Calculations on the (110) surface of AgInSnSe4 in I-4 with r2SCAN+rVV10 yield a surface energy per unit area of 0.63 J/m^2.

With derived from AMSET without the carriers' screening of phonons (r2SCAN's bands fitted to HSE06's, with spin-orbit coupling), and from the phonons' Boltzmann equation (r2SCAN), we obtain for rhombohedral Cu$_{3}$TaTe$_{3}$Se in R3m (temperature: 300) a peak n-type ZT at 600 K with the lattice thermal conductivity scaled from 300 K of 0.7.

Calculations on trigonal YScPo$_{2}$ in P$\bar{3}$m1 with r²SCAN yield a majority-minus-minority spin polarisation of the current of 0.00 %, a minimum plasma frequency over all directions of 2.23 eV, a ħω_p (largest principal component) of 3.68 eV, an electron mean free path–resistivity product λρ_0 of 25.1 10⁻¹⁶ Ω m², a (ρλ)_min (best transport axis) of 15.2 10⁻¹⁶ Ω m² and a highest ρλ among the transport axes of 37.1 10⁻¹⁶ Ω m².

Calculations on trigonal Mg$_{3}$Ti$_{3}$O$_{2}$N$_{4}$ in P$\bar{3}$m1 with r²SCAN yield a magnetization M of 0.00 μ_B/atom.

Calculations on rhombohedral CaC$_{6}$ with anisotropic Eliashberg theory in r2SCAN yield an anisotropic Eliashberg T$_{c}$ (r2SCAN, with any spin-orbit correction) of 15.3 K.

With r²SCAN, we obtain for hexagonal Ti$_{3}$WC$_{4}$ in P6$_{3}$/mmc a K$_{0}$ of 297 GPa.

With r²SCAN, we obtain for hexagonal HfZr$_{2}$O$_{3}$ in P$\bar{6}$2m a formation energy from the elements of -2.86 eV per atom.

Calculations on triclinic Co$_{2}$Pd$_{3}$O$_{9}$ in P$\bar{1}$ with r²SCAN yield a K$_{0}$ of 207 GPa.

With r2SCAN+rVV10, we obtain for Cs3Au7 in Cmmm a theoretical density of 10.46 g cm⁻³, an energy above the convex hull of competing phases of -35 meV/atom, an atomization energy per atom of 3.14 eV per atom and a Fermi-level density of states of 0.21 per eV per atom.

Calculations on monoclinic Mg$_{4}$Ti$_{5}$N$_{9}$ in C2/m with r²SCAN yield a K$_{0}$ of 228 GPa.

With r²SCAN, we obtain for cubic Mg$_{4}$CuAg$_{3}$Sb$_{4}$ in P$\bar{4}$3m a theoretical density of 6.06 g cm⁻³, an energy above the convex hull of competing phases of 17 meV/atom, an atomization energy per atom of 2.74 eV per atom and a Fermi-level density of states of 0.09 per eV per atom.

When HgTe (zincblende, F-43m) is measured, the band gap is 0.0 eV (298 K, zero-gap, direct). Calculations on cinnabar HgTe in P3121 with HSE yield a theoretical bandgap energy of 1.27 eV.

Calculations on orthorhombic CsCoO$_{2}$ in Cmcm with r2SCAN+U yield a theoretical density of 4.18 g cm⁻³.

With HSE, we obtain for tetragonal Ag$_{3}$InGa$_{2}$Se$_{6}$ in I$\bar{4}$ a theoretical bandgap energy of 1.26 eV.

With r²SCAN, we obtain for tetragonal ZnSnTeO$_{6}$ in P4$_{2}$nm a K$_{0}$ of 189 GPa.

Calculations on orthorhombic Ba$_{3}$SiTe$_{5}$ in Pnma (temperature: 300) with Boltzmann equation in r2SCAN+rVV10 yield a r2SCAN BTE lattice thermal conductivity at 300 K, averaged over x, y and z of 0.39 W/(m·K), a minimum over directions of the lattice thermal conductivity κ$_{l}$ at 300 K from r2SCAN Boltzmann transport of 0.37 W/(m·K), a max-to-min anisotropy ratio of the phonon thermal conductivity at 300 K from r²SCAN BTE calculations of 1.06, a mean relative phonon linewidth at 300 K (dispersion-corrected r2SCAN) of 4.2 % and a coherence fraction κ$_{C}$/(κ$_{P}$ + κ$_{C}$) at 300 K in vdW-corrected r2SCAN of 40 %.

Calculations on cubic Mg$_{4}$RhPd$_{6}$As$_{6}$ in Im$\bar{3}$m with r²SCAN yield a volume of 16.4 Å³ per atom.

With r2SCAN+rVV10, we obtain for RhHg3 in Cmmm a theoretical density of 13.70 g cm⁻³, an energy above the convex hull of competing phases of 79 meV/atom, an atomization energy per atom of 1.99 eV per atom and a Fermi-level density of states of 0.35 per eV per atom.

With r²SCAN, we obtain for cubic LuMgNi$_{2}$ in Fm$\bar{3}$m a formation energy from the elements of -0.25 eV per atom.

Calculations on tetragonal V$_{2}$RuSi in P4$_{1}$22 with r²SCAN yield a magnetization M of 0.00 μ_B/atom.

With r²SCAN, we obtain for Sc2RuZn3 in R-3m a theoretical density of 6.62 g cm⁻³, an energy above the convex hull of competing phases of 6 meV/atom and a Fermi-level density of states of 0.55 per eV per atom.

With r²SCAN, we obtain for hexagonal Hf$_{2}$AuC in P6$_{3}$/mmc a volume of 16.4 Å³ per atom.

Calculations on tetragonal CaPb$_{4}$Se$_{5}$ in I4/m with r2SCAN+rVV10 yield a formation energy from the elements of -0.99 eV per atom.

Calculations on triclinic Cs$_{3}$KHf$_{2}$O$_{6}$ in P$\bar{1}$ with DD-r2SCANH with spin-orbit coupling yield a difference between the lowest direct and fundamental band gaps (E$_{dir}$ − E$_{g}$) in DD-r2SCANH of 0.02 eV.

With r2SCAN+rVV10, we obtain for rhombohedral Cs$_{2}$Ba$_{4}$Zn$_{5}$Sn$_{29}$ in R3 a K$_{0}$ of 43 GPa.

Calculations on orthorhombic CaPt$_{3}$O$_{6}$ in Immm with HSE yield a theoretical direct gap E$_{g}$^dir of 1.32 eV.

With GGA-PBEsol, we obtain for trigonal LiCa$_{2}$Ni$_{3}$H$_{9}$ in P$\bar{3}$m1 a theoretical bandgap energy of 0.00 eV.

With r²SCAN, we obtain for cubic K$_{4}$PbGe$_{3}$ in P$\bar{4}$3n a G of 7 GPa and an elastic modulus of 18 GPa.

With r²SCAN, we obtain for monoclinic Ti$_{5}$Be$_{2}$B$_{8}$ in P2/m a magnetization M of 0.00 μ_B/atom.

Calculations on monoclinic CaAl$_{2}$GeO$_{6}$ in P2$_{1}$/c with r²SCAN yield a theoretical density of 3.98 g cm⁻³, an energy above the convex hull of competing phases of 43 meV/atom and an atomization energy per atom of 5.93 eV per atom.

With r2SCAN+rVV10, we obtain for MgRu3B4 in P63/m a magnetization M of 0.00 μ_B/atom.

With r2SCAN+rVV10, we obtain for the (230) surface of MgAl2SiP4 in Pmc21 a surface energy per unit area of 1.08 J/m^2.